First-principles data

[DFT-PBE] α-manganese telluride in P63/mmc, -1% biaxial strain in the (0001) plane: largest spin moment on one atom = 4.113 μB, energy relative to the unstrained cell = 1.262 meV/atom, mean in-plane stress, positive in tension = -0.812 GPa, mean Fermi velocity = 3.104 10⁵ m/s [observed: unstrained MnTe (NiAs type, P63/mmc): ordered moment 5 μB (for Mn)]